MgCdZnTe2Se [C2] was studied in r²SCAN, where its lattice parameter a equals 6.208 angstrom, its b equals 18.77 angstrom, its unit-cell edge length c equals 6.205 angstrom, its ρ equals 4.928 g/cm^3, its average nearest-neighbor distance ⟨d_NN⟩ equals 2.619 angstrom and its β angle of the conventional unit cell equals 90.07 deg.
Within PBEsol, CaSbAsO6 [P312] is found to have an elastic Debye temperature θ_D of 493.9 K.
Within PET-OMat-S (machine-learned potential), Pt3Pd [Pm-3m] is found to have a lowest zone-centre optic mode frequency (negative when imaginary) of 114.2 cm⁻¹.
Ag3Mg2BiO6 [C2/m] was studied in PBEsol, where its computed minimum direct energy gap equals 0.294 eV.
Cs2Rb2OIBr [I4mm] was studied in SevenNet-0 (machine-learned potential), where its ΔH_f equals -1.46 eV/atom.
Within PBEsol+D3(BJ), GaPSiTe [P3m1] (remark: doubtful: it relaxed to a cell whose proportions differ from the given one's by over 8%; without LO-TO splitting) is found to have a top zone-centre optical mode of 426 cm⁻¹.
Within r²SCAN, Zr2PdP3 [P-4m2] is found to have a ΔH_f of -1.02 eV/atom.
Mg4Sn3GeSb8 [P1] was studied in PET-OMAD-S (machine-learned potential), where its ΔH_f equals -0.08 eV/atom.
HgCd3S4 [P-4m2] (on the lattice of HgZn3S4) was studied in HSE06@PBE, where its computed minimum direct energy gap equals 1.932 eV.
Mg4CdS5 [I-4m2] was studied in MN15-L (remark: doubtful), where its harmonic mean of the directional hole effective masses equals 0.934 m_e.
Within SG4, YAlSi2O7 [C2] is found to have an electron effective mass m* of 0.49 m_e.
MgHgSn2As3P [P1] was studied in HSE06, where its average volume per atom equals 27.2 Å³/atom.
RhAgCu4 [P4/mmm] was studied in r²SCAN+SOC, where its D(E) averaged from about 0.2 eV below to about 0.2 eV above E_F equals 0.627 states/eV per atom.
Pd2CuSn4 [R-3m] (-0.8% biaxial strain in the (10-10) plane) was studied in r²SCAN, where its strain along the (10-10) plane normal equals 0.977 %.
Ta2NbWAg2 [Cmmm] was studied in rev-vdW-DF2, where its D(E) averaged from about 0.2 eV below to about 0.2 eV above E_F equals 0.576 states/eV per atom.
Within r²SCAN, Sn4HgSeTe4 [R3m] is found to have a ρ of 6.861 g/cm^3, an average nearest-neighbor distance ⟨d_NN⟩ of 3.038 angstrom, a lattice parameter a of 4.441 angstrom, a unit-cell edge length c of 53.76 angstrom and a mean distance between the mercury site and the 6 closest atoms of 3.064 angstrom.
Within BLYP, TlYTe2 [R3m] is found to have a computed E_gap of 0.96 eV.
Within PBEsol+D3(BJ), Mg3SnS4 [P4/mmm] (+3.6% shear strain between [100] and [001]) is found to have a D(E) averaged from about 0.2 eV below to about 0.2 eV above E_F of 0.023 states/eV per atom.
Zr8Co2NiPd [P422] was studied in PET-OMat-S (machine-learned potential), where its average volume per atom equals 18.9 Å³/atom.
potassium calcium iodide (KCaI3) [R-3] was studied in r²SCAN (remark: doubtful), where its harmonic mean of the directional hole effective masses equals 1.172 m_e.
Pb2NiF6 [P-3] was studied in r²SCAN+rVV10, where its ΔH_f equals -2.50 eV/atom.
Within HSE06, MoW3N2 [Pmm2] is found to have a D(E) averaged from about 0.4 eV below to about 0.4 eV above E_F of 0.269 states/eV per atom, a largest normal-mode wavenumber at the simulation cell's Brillouin-zone center of 615.4 cm⁻¹ and an energy relative to the composition-weighted average of Mo2N and W2N in their Pmmn forms of 1.264 meV/atom.
MgGa2Se3Te [P1] (+1.5% uniaxial strain along [010], other dimensions held) was studied in vdW-DF2, where its strain-induced change in total energy equals 1.001 meV/atom and its uniaxial stress (tension positive) equals 0.677 GPa.
InGaAl6N8 [P3m1] was studied in r²SCAN (remark: doubtful: two programs disagree under PBEsol), where its c-axis κ_lat at 300 K equals 30.19 W m-1 K-1.
Within WC, NbRuIr [P63/mmc] is found to have a D(E) averaged from about 0.2 eV below to about 0.2 eV above E_F of 0.612 states/eV per atom.
KMg2Cd2As3 [R-3m] was studied in PET-OMat-S (machine-learned potential), where its ΔH_f equals -0.46 eV/atom.
Within PBEsol, Sr4MgAg [P4/mmm] is found to have a ΔH_f of -0.09 eV/atom.
Cr5Al4Si [P4/mmm] was studied in SevenNet-0 (machine-learned potential), where its bulk modulus B_0 equals 187 GPa.
Within r²SCAN, NbZn2Ga [P4/mmm] (-1.5% uniaxial strain along [100]) (remark: without LO-TO splitting) is found to have a top zone-centre optical mode of 258 cm⁻¹.
MgLu2SiO6 [I4/m] was studied in DSH, where its computed E_gap equals 7.04 eV.
TiAl4 [R-3m] was studied in PBEsol, where its average volume per atom equals 16.3 Å³/atom.
CoAu2CuSn2 [Immm] was studied in PET-OMat-S (machine-learned potential) (remark: not the ground state), where its polycrystalline shear modulus in the Voigt-Reuss-Hill approximation equals 30.34 GPa, its Hill Young's modulus E_H equals 82.30 GPa, its VRH Poisson's ratio equals 0.356, its isotropic aggregate V_P equals 3.440 km/s, its v_t (polycrystal) equals 1.625 km/s and its elastic Debye temperature θ_D equals 207.2 K.